{"formula": "bare Si(001)-2×1", "case": "band of the Si-H stretch of SiH bonded to three Si (one mode per cell) at the reacting site after the step SiH3CH3(g) → SiH2CH3* + H* (at neighbouring atoms of two dimers in one row (bare Si and bare Ge)), computational cell 2.4 nm² in area", "xc": "r2SCAN+rVV10", "remark": "the product may have lower forms", "average interatomic distance in the bonds that stretch [angstrom]": 1.494, "Cartesian force constant of the bonded pair projected onto the bond axis [eV/Å²]": 15.9}
{"formula": "β-Si₃N₄(0001) (NH₂: 6.0 nm⁻², NH: 6.0 nm⁻²)", "case": "band of the N-H stretch of weakly hydrogen-bonded NH bonded to two Si (one mode per cell) at the reacting site before the step N-H* + Hf(NMe2)4 → N-Hf(NMe2)3* + HNMe2, computational cell 1.5 nm² in area", "xc": "rev-vdW-DF2", "average interatomic distance in the bonds that stretch [angstrom]": 1.032}
{"formula": "amorphous SiO₂ surface carrying 4.1 × 10¹⁴ OH/cm²", "case": "band of the antisymmetric C-H stretch of CH3 bonded to N (the lower in wavenumber of 2 such; 3 modes per cell) at the reacting site before the step O-H* + O-Hf(NEtMe)3* → (O)2Hf(NEtMe)2* + HNEtMe (earlier: Hf(NEtMe)4 binds at O-H and loses NEtMe as HNEtMe), computational cell 1.5 nm² in area", "xc": "GGA-PBEsol", "remark": "one small patch, and a learned potential made the glass", "average interatomic distance in the bonds that stretch [angstrom]": 1.110}
{"formula": "dimerized Ge(100)-(2×1) slab with one Ge–OH and one Ge–H bond per dimer (all Ge–OH on the same side of the row)", "case": "band of the O-H stretch of OH bonded to Ge (4 modes per cell) at the reacting site before the step O-H* + HfCl4 → O-HfCl3* + HCl, computational cell 1.3 nm² in area", "xc": "r2SCAN+rVV10", "average interatomic distance in the bonds that stretch [angstrom]": 0.965, "Cartesian force constant of the bonded pair projected onto the bond axis [eV/Å²]": 48.8}
{"formula": "bare monoclinic HfO2(-111)", "case": "band of the C-H stretch of CH3 bonded to N (mixed with the symmetric C-H stretch of CH3 bonded to Si; the 2nd highest in wavenumber of 3 such; one mode per cell) at the reacting site after the step SiMe3(NMe2) → SiMe3* + NMe2*, 1.3 nm² cell", "xc": "r2SCAN+rVV10", "remark": "the product may have lower forms", "average interatomic distance in the bonds that stretch [angstrom]": 1.095, "Cartesian force constant of the bonded pair projected onto the bond axis [eV/Å²]": 28.8}
{"formula": "clean Ru(0001) surface", "case": "band of the B-Cl stretch of Cl bonded to B and Ru (mixed with the Ru-B stretch of B bonded to two Cl and three Ru; one mode per cell) at the reacting site after the step BCl3 → BCl2* + Cl*, computational cell 1.0 nm² in area", "xc": "rev-vdW-DF2", "remark": "the product may have lower forms", "average interatomic distance in the bonds that stretch [angstrom]": 1.883}
{"formula": "hydroxylated α-Al₂O₃(0001) surface with 15.3 bridging OH groups per nm²", "case": "band of the antisymmetric Si-H stretch of SiH3 bonded to O (2 modes per cell) at the reacting site after the step O-H* + SiH3(NSi2H6) → O-SiH3* + disilazane, computational cell 1.4 nm² in area", "xc": "GGA-PBEsol", "remark": "the product may have lower forms", "average interatomic distance in the bonds that stretch [angstrom]": 1.504}
{"formula": "bare AlN(10-10)", "case": "band of the antisymmetric C-H stretch of CH3 bonded to Si (the lower in wavenumber of 2 such; 2 modes per cell) at the reacting site after the step SiMe3(NMe2) → SiMe3* + NMe2*, computational cell 0.9 nm² in area", "xc": "rev-vdW-DF2", "remark": "the product may have lower forms", "average interatomic distance in the bonds that stretch [angstrom]": 1.102}